Computed values

Within r²SCAN+rVV10, Rb2Mn3Se4 (Ibam) is found to have a largest spin magnetic moment in an atom-centered sphere of 4.20 μ_B.